r²SCAN predicts that a free-standing 2.95 nm thick (001) film of NbAs (I41md) (20 atomic layers, unlike faces with the top one Nb-terminated, with 8.3 N atoms/nm² adsorbed in an ordered layer on the top face) has a relaxed interlayer spacing d_1,2 (layers numbered from the top) of 1.213 Å, a relaxed interlayer spacing d_2,3 (layers numbered from the top) of 1.922 Å and a relaxed interlayer spacing d_3,4 (layers numbered from the top) of 0.977 Å.
r²SCAN gives a free-standing 0.71 nm thick (0001) film of WC (P-6m2) (5 atomic layers, both faces W-terminated, with 6.8 Cl atoms/nm² adsorbed in an ordered layer on the top face) a relaxed interlayer spacing d_1,2 (layers numbered from the top) of 1.348 Å, a relaxed interlayer spacing d_2,3 (layers numbered from the top) of 1.451 Å and a relaxed interlayer spacing d_3,4 (layers numbered from the top) of 1.428 Å.
r²SCAN gives a free-standing 1.83 nm thick (100) film of Al2Sc (Fd-3m) (19 atomic layers, both faces Al-terminated) a relaxed interlayer spacing d_1,2 (layers numbered from the top) of 0.994 Å, a relaxed interlayer spacing d_2,3 (layers numbered from the top) of 0.893 Å and a relaxed interlayer spacing d_3,4 (layers numbered from the top) of 0.937 Å.
r²SCAN predicts that a free-standing 3.02 nm thick (0001) film of MoP (P-6m2) (19 atomic layers, both faces Mo-terminated, with 5.5 H atoms/nm² adsorbed in an ordered layer on the top face) has a relaxed interlayer spacing d_1,2 (layers numbered from the top) of 1.462 Å, a relaxed interlayer spacing d_2,3 (layers numbered from the top) of 1.641 Å and a relaxed interlayer spacing d_3,4 (layers numbered from the top) of 1.594 Å.
r²SCAN gives a free-standing (111) nanofilm (thickness 1.24 nm) of NiSi₂ (Fm-3m) (12-atomic-layer slab, Si-terminated on both sides, unrelaxed spacing of 0.78 Å to the subsurface Ni layer, ordered N adlayer of 8 atoms/nm² on the top surface) (remark: the adsorbed layer is unstable against desorbing as molecules) a relaxed interlayer spacing d_1,2 (layers numbered from the top) of 1.137 Å, a relaxed interlayer spacing d_2,3 (layers numbered from the top) of 0.829 Å and a relaxed interlayer spacing d_3,4 (layers numbered from the top) of 1.457 Å.
r²SCAN predicts that a free-standing (110) nanofilm (thickness 0.78 nm) of TaN (Fm-3m) (5-atomic-layer-thick film) (remark: magnetic here, unlike the bulk, perhaps spuriously) has a relaxed interlayer spacing d_1,2 (layers numbered from the top) of 1.421 Å, a relaxed interlayer spacing d_2,3 (layers numbered from the top) of 1.594 Å and a relaxed interlayer spacing d_3,4 (layers numbered from the top) of 1.594 Å.
r²SCAN predicts that a free-standing (001) nanofilm (thickness 0.57 nm) of TaP (I4₁md) (4 atomic planes, different top and bottom terminations (top: Ta), ordered array of 9 F adatoms per nm² on the upper surface) has a relaxed interlayer spacing d_1,2 (layers numbered from the top) of 0.989 Å, a relaxed interlayer spacing d_2,3 (layers numbered from the top) of 1.888 Å and a relaxed interlayer spacing d_3,4 (layers numbered from the top) of 0.983 Å.
r²SCAN gives a free-standing 1.19 nm thick (001) film of Mo2N (I41/amd) (18 atomic layers) a relaxed interlayer spacing d_1,2 (layers numbered from the top, negative as they have exchanged places) of -0.298 Å, a relaxed interlayer spacing d_2,3 (layers numbered from the top) of 0.392 Å and a relaxed interlayer spacing d_3,4 (layers numbered from the top) of 1.618 Å.